Calculated properties

DFT-PBEsol gives La4RuAu(110) surface (C2/c) (slab thickness = 13.9 Å) a density of states N(E) averaged over approximately E_F ± 0.2 eV of 1.078 states/eV per atom.

DD-RSH-CAM gives NaH2I (P21/m) a calculated widest gap in the density of states around E_F of 7.356 eV and a calculated ε(lowest unoccupied) − ε(highest occupied) of 7.356 eV.

DFT-PBEsol predicts that RhNiCu2(11-20) surface (R-3m) (slab thickness = 6.4 Å) has a magnetic moment per atom of 0.16 Bohr magnetons per atom.

DFT-HSE06 gives Na4CdAs2(11-20) surface (R-3m) (slab thickness = 5.1 Å) an electron affinity of 2.28 eV.